Simulation summary

- InTe2 in P-3m1: MS-B86bl (remark: doubtful: it includes the strain energy of another functional's geometry) total energy with respect to the Cmcm structure 40.88 meV/atom